compound & theory & Zr–F interatomic distance for the bond that reacts in the first reactant [Å] & Mayer bond order of the reacting Zr-F bond in the first reactant & net charge on the Zr atom in reactant 1 by Hirshfeld partitioning [e] & separation between the H and Si atoms of the second reactant's reacting bond [Å] & H–Si Mayer bond order in the second reactant (reacting bond) \\
\hline
ZrF$_4$ + SiH$_2$Cl$_2$ → Zr(SiHCl$_2$)F$_3$ + HF (silylation, gas phase) & ωB97X-D3(BJ) & 1.90 & 0.92 & 1.06 & 1.47 & 0.94 \\